Simulation summary

r2SCAN run on barium metatantalate (space group P-31m, #162), (11-22) facet finished: surface energy σ = 0.72 J m-2
HSE06 run on ScInS3 (space group Cmc21, #36) finished: calculated minimum direct band gap = 2.88 eV, calculated electronic band gap E_g with SOC included = 2.79 eV
r2SCAN+rVV10 run on Cd3ZnSe4 (space group P-43m, #215) finished: elongation of the equilibrium crystal shape = 1, flatness of the equilibrium crystal shape = 1, percentage area of the main crystallographic form in the equilibrium habit = 96 %, weighted surface energy γ̄ (Wulff shape) = 0.492 J m-2, E_form (5 nm NP) = -0.635 eV per atom, ECS sphericity = 0.92
r2SCAN run on Zr4N5 (space group C2/m) finished: formation energy = -1.85 eV per atom
r2SCANh run on Ba12Sr4Ti15SiO48 (space group Cm, #8) finished: calculated E_g = 3.14 eV
RPBE run on CoNi3Ge4 (space group P21/m) (remark: on (012)) finished: electrochemical double layer capacitance per unit area at the RPBE level = 16.4 μF/cm², PZC (RPBE) = -0.20 V
r2SCAN+D4 run on molybdenum sulfoselenide (space group P-3m1, #164) finished: bulk modulus B_0 = 51 GPa
r2SCAN run on YPdGa (space group Pnma, #62) finished: crystallographic density D_x = 7.49 g/cm3, decomposition energy ΔE_d (compound minus competing phases) = -44 meV per atom, atomisation energy per atom = 4.63 eV per atom, N(E_F) = 0.56 per eV per atom